unsupported (001) nanosheet comprising 6 cationic layers of orthorhombic Pbcn-HfO2, reference cell for hkl: 4.9 × 5.7 × 5.2 Å, adsorbate loading per face: 1 H2O per 28 Å²
functional: r2SCAN+rVV10
remark: not checked against measurements
longitudinal surface stress along the 4.90 Å edge of the surface cell (negative if compressive): 0.66 N/m
in-plane surface stress normal to the 4.90 Å lattice vector (positive = tensile): -0.43 N/m
shear surface stress abs(f12) (axis 1 along the 4.90 Å lattice vector): 0.01 N/m